Task: estimate the HSE06 hybrid DFT result for LiTlSiO4 [Pnma, #62].
Answer: computed energy gap 3.08 eV

Task: estimate the RPBE result for the (001) surface of BaCdO [P4/nmm, #129].
Answer: adsorption energy of atomic nitrogen at the GGA-RPBE level 2.18 eV

Q: What does r²SCAN, against HSE06's band edges give for an interstitial H atom in Cu2HgSiSe4 [I-42m, #121]?
A: The donor ionization energy ΔED from the conduction band edge is 0.09 eV, the acceptor ionization energy is 0.84 eV, the deepest defect level measured from the nearest band edge is 0.09 eV and the E_f(H_i⁺, EF = E_VBM) is 1.01 eV.

Q: What does r2SCAN meta-GGA give for CuSc15O16(SeO3)8 [P1, #1]?
A: The magnetic moment per atom is 0.03 Bohr magnetons per atom.

Task: estimate the r²SCAN (on a learned potential's structures, which DFT didn't relax again where its forces were small, with any size correction from that potential's own relaxations) result for Ce2ZrO6 [C2/c] (ion: Cu, by: interstitial, directions: 1) (remark: here with no correction for the supercell's size).
Answer: interstitial Cu migration barrier along the lowest-energy path 1.58 eV

Task: estimate the r²SCAN+rVV10 result for CsLiAl2Te2S2 [C2/m, #12].
Answer: V/N 29.5 A^3/atom

Q: What does r2SCAN meta-GGA give for the (0001) surface of NaSc(CO3)2 [R-3]?
A: The surface formation energy is 0.43 J m-2.

Task: estimate the r2SCAN meta-GGA result for Ta12Nb3Hg3N7 [P-31m, #162].
Answer: V/N 14.4 A^3/atom